Computed values

AlIn2GaTe3Se (space group Immm); r2SCAN (remark: doubtful: the cell and its end members may not have kept one structure); ΔH_mix relative to In3GaTe3Se (Immm) and Al3GaTe3Se (Immm): 22.05 meV atom⁻¹